{"formula": "AuF4Sc", "sg": "Cmmm, #65", "xc": "DFT-LDA", "electron effective mass [m_0]": 0.67}